Simulation summary

BaAl2Si2 (#139), neutral vacant aluminum site, 25-atom cell
functional: HSE06
density of states within about 0.4 eV of the Fermi level: 0.302 states/eV per atom

Ca3Pt4Ga4 (#121)
functional: HSE06
density of states within about 0.4 eV of the Fermi level: 0.261 states/eV per atom

Ir3PtNi4Si8 (#6)
functional: r2SCAN
density of states within about 0.4 eV of the Fermi level: 0.230 states/eV per atom

AgCu4 (#12), substitutional cobalt impurity at the copper site, 1 in 24
functional: r2SCAN
density of states within about 0.4 eV of the Fermi level: 0.285 states/eV per atom
spin polarisation near the Fermi level: -5.90 %
net spin moment of the cell: 1.929 μB
largest spin moment on one atom: 1.948 μB

D022 VAl3 (I4/mmm), Ga substituting for V, 1 in 9
functional: HSE06
density of states within about 0.4 eV of the Fermi level: 0.233 states/eV per atom

BaPtPd2Ga4 (#166), substitutional aluminum impurity at the gallium site (13-fold site), 1 in 16
functional: GAM
density of states within about 0.4 eV of the Fermi level: 0.428 states/eV per atom

Ba2NiCu (R3m), neutral Ba vacancy (site 2 of 2), 28-atom cell
functional: LDA
density of states within about 0.4 eV of the Fermi level: 0.832 states/eV per atom

Mg5LaY2 (#139), neutral lanthanum on the yttrium site, 40-atom cell
functional: PBEsol
density of states within about 0.4 eV of the Fermi level: 0.815 states/eV per atom